First-principles data

Au(111) with 3.4×10¹⁴ cm⁻² Cl adsorbed on the terrace, etch step *AuCl + *Cl → AuCl2(g) (the Au is an adatom, and takes Cl from the terrace), 1.16 nm² surface cell by r²SCAN+rVV10 (remark: not checked against measurements; the open-shell product is less sure) -> overall reaction energy to the desorbed products 2.29 eV, desorption energy (E_des) of the gas-phase product 2.83 eV, E_des (from the most stable adsorbed form found) 2.93 eV
the aqueous oxidation of the Si-Si bond of SiH2(OH)-SiH2CH3 (a cluster model of carbon-doped silicon) by HO2⁻, 3 further explicit waters, etchant at 1 mol/L, multistep oxidation by ωB97M-V/SMD//B3LYP-D4 (remark: this method missed its lab check) -> free energy of activation ΔG_act (25 °C, max. rise from reactants or any prior minimum) 35.7 kJ mol⁻¹, log10 of the Eyring rate constant per bond (s⁻¹) at 25 °C and 1 M etchant 6.5, log k2 (Eyring, per bond, k2 in M⁻¹ s⁻¹, 25 °C, infinite dilution) 7.9
wurtzite Al0.75Sc0.25N alloyed with Y at 8.33% of the cation sites, (0001) film, -1% epitaxial strain, one Al32Sc12Y4N48 SQS supercell by DFT (r2SCAN) (remark: the same calculation in r2SCAN+rVV10 missed its lab check) -> electromechanical coupling factor kt² 13.2 %
β-Si3N4, Ge_Si–O_N complex, charge 0, spin 1/2, on the N site with 3 Si at a mean 1.73 Å, about Cs symmetry, nucleus: N with 3 Si at 1.75 to 1.76 Å, 2.55 Å from the atom with the most spin by DD-PBE0 on HSE06 geometries (remark: this charge is never the stable one) -> ¹⁴N isotropic hyperfine coupling constant 6.80 MHz, axial part b of the ¹⁴N hyperfine interaction (A∥ = a_iso + 2b) 3.48 MHz, e²Qq/h (¹⁴N) -1.94 MHz, net spin within the atom's Voronoi cell 0.068 electrons
a parallel bilayer of MoSe2 sliding from AbA BcB to AbA CaC stacking, under a vertical pressure of 2 GPa, sites lettered from the bottom, anions in capitals by DFT (LDA) (remark: not checked against measurements) -> cell parameter a (kept at the isolated-layer value) 3.244 Å, Δ(V_vac,top − V_vac,bottom) 192.0 mV, switchable out-of-plane polarization P_2D (half the absolute change in dipole per area) 0.850 pC/m, energy barrier to lateral sliding of the layers 35.85 meV per unit cell, barrier height per unit area along the sliding path 3.934 meV/Å^2, peak shear stress between the layers 1065 MPa
fcc Co, Zn_Co by DFT (PBEsol) (remark: the same calculation in RPBE missed its lab check) -> principal value of the isotropic elastic dipole tensor, P (positive = expansive) 2.8 eV
the reaction SiH3CH3* → SiH2CH3* + H* on Si-terminated tetragonal MoSi2(112) precovered with 14.5 F per nm², 1.24 nm² cell by optB88-vdW//rev-vdW-DF2 (remark: the same calculation in rev-vdW-DF2 missed its lab check on clean surfaces' barriers; the layer has a lower arrangement that the search missed; the surface itself rearranges; the layer rearranges into a higher form than its reference, and a lower one may exist; may include a further rebuilding of the surface; it binds differently on the clean surface) -> ΔETS relative to the clean surface (gas-phase reference for both) 0.41 eV
m-HfO2 (-101) slab in vacuum (P21/c, 8 cation layers), H2O adsorbed on both faces, 4 per 35 Å² on each by r²SCAN+rVV10 (remark: the same calculation in HSE06 missed its lab check; some molecules are loosely bound and turn easily; sensitive to the arrangement of H; the k-mesh can miss a band edge) -> ionisation energy from the bulk band edge (mean of both faces) 6.10 eV